Calculated properties

## La6 N1 Pt1 Rh2 (space group R3, No. 146)
r²SCAN results
electric field gradient (EFG) V_zz at nitrogen nuclei: -0.28 ×10²¹ V/m²
EFG asymmetry (N): 0.00
modulus of the nitrogen nuclear quadrupole coupling e²Qq/h: 0.140 MHz
highest zero-field quadrupole resonance frequency of the N nuclei: 0.105 MHz

## C18H14N2O4Zn (space group C2/c, No. 15)
r2SCAN+rVV10 results
electric field gradient (EFG) V_zz at nitrogen nuclei: -6.04 ×10²¹ V/m²
EFG asymmetry (N): 0.11
modulus of the nitrogen nuclear quadrupole coupling e²Qq/h: 2.99 MHz
highest zero-field quadrupole resonance frequency of the N nuclei: 2.32 MHz
electric field gradient (EFG) V_zz at zinc nuclei: 3.08 ×10²¹ V/m²
EFG asymmetry (Zn): 0.11